When triclinic intermetallic Ag7Al3 in P-1, no. 2 is calculated with PET-MAD-S 1.6 (machine-learned potential), the volume is 16.6 Å³ per atom. When the neutral v(Mn) defect in rhombohedral HgMnF6 (mercury manganese fluoride) in R-3, no. 148 (32-atom cell) is calculated with PBEsol+DMFT, the largest lasting moment of a d shell in the paramagnet is 2.957 μB and the largest instantaneous moment of a d shell is 3.119 μB. When orthorhombic intermetallic MnAl(100) surface in Pmma, no. 51 (14.9 Å film) is calculated with PBEsol, the density of states within about 0.2 eV of the Fermi level is 0.712 states/eV per atom, the spin polarisation near the Fermi level is -37.55 % and the largest spin moment on one atom is 2.751 μB. When the neutral v(Au) defect (8-fold site) in rhombohedral intermetallic Au4AgZn2Al in R-3m, no. 166 (32-atom cell) is calculated with r2SCAN+D4, the density of states within about 0.4 eV of the Fermi level is 0.265 states/eV per atom. We ran PET-MAD-S 1.6 (machine-learned potential) on tetragonal intermetallic La2Au2Ga(100) surface in P4/mbm, no. 127 (7.9 Å film) and found that its surface energy is 0.97 J/m². When the (100) surface of HfRhPtIn in I-4m2 (8.4 Å film) is calculated with PBEsol, the work function is 4.35 eV. We ran r²SCAN on the neutral Sb(Ag) defect in rhombohedral FrRb2Ag3Sb2 (francium rubidium silver antimonide) in R-3m, no. 166 (32-atom cell) (remark: doubtful: the moment doesn't fit the electron count, so bands are partly filled on this k-mesh) and found that its net spin moment of the cell is 1 μB and its largest spin moment on one atom is 0.325 μB. We ran RS-DDH on the Pd(Cu) defect in orthorhombic MgCu2SiSe4 in Pmn21, no. 31 (1 in 8) and found that its computed gap between filled and empty levels is 1.056 eV, its net spin moment of the cell is 1 μB and its largest spin moment on one atom is 0.497 μB.